DFT results

| Crystal | Symmetry | System | Theory | Remark | Result |
|---|---|---|---|---|---|
| Zn2SnSiO6 | R3, #146 | +3% (11-20) biaxial strain, out-of-plane dimension fixed | DFT (PBEsol) | - | strain energy 23.75 meV/atom; average in-plane stress (tensile positive) 12.39 GPa |
| SnGeTe2 | - | isolated sheet, isotropic in-plane strain of +2% | DFT-LDA | - | mh* (harmonic average over directions) 0.149 m_0; strain energy 7.319 meV/atom; average in-plane stress (tensile positive) 1.192 N/m |
| AlB3N4 | P-6m2 | at 6 GPa | r2SCAN+D3(BJ) | - | electron effective mass 0.52 m_0 |
| Na2H2OTe | Pm, #6 | under uniaxial strain of -3% in the [010] direction | DFT (PBEsol) | - | volume 17.4 Å3/atom |
| WIr3O8 | C2/m, #12 | - | DFT (PBEsol) | - | DOS within ~0.4 eV of EF 0.416 states/eV per atom |
| MoNbN2 | P-6m2, #187 | under uniaxial strain of +1.6% in the [0001] direction | PW91 | - | computed bandgap energy 0.00 eV |
| SnBi2Te4 | - | isolated sheet | DFT-LDA | - | computed direct gap Eg,dir 0.859 eV |
| Cu2NBr | P-4m2, #115 | - | SevenNet-l3i5 (machine-learned potential) | - | volume 16.9 Å3/atom |
| CoCu | R-3m, #166 | - | DFT (PBEsol) | - | net magnetic moment μ 0.76 μB per atom |
| lead zirconate titanate 50/50 (Pb2ZrTiO6) | Pmm2, #25 | biaxially strained by +4.5% in the (001) plane | DFT-LDA | doubtful: the cells may differ in a second way, such as a distortion that only some of them made, so their differences needn't come from the stated change | electron effective mass 0.48 m_0 |
| CuBiSe2 | Pmmn, #59 | - | PBE+D3(BJ) | - | first-shell Bi bond distance (max.) 3.039 angstrom |
| ZrMo2N3 | P6322, #182 | - | r2SCAN meta-GGA | - | DOS within ~0.4 eV of EF 0.394 states/eV per atom |
| Ni3Cu4 | I4/mmm, #139 | at 4 gigapascals | DFT (PBEsol) | - | volume strain εV -1.981 % |
| ZrSSe | - | isolated sheet, isotropic in-plane strain of +3% | HSE06@PBE | - | computed bandgap energy 2.10 eV |
| Pt6GeSi2 | P31m, #157 | at 2 gigapascals | DFT (PBE) | - | DOS within ~0.2 eV of EF 0.180 states/eV per atom |
| AuSbSe2 | R3m, #160 | - | DFT (PBE) | - | DOS within ~0.2 eV of EF 0.562 states/eV per atom; mean carrier speed at the Fermi energy 7.012 10⁵ m/s |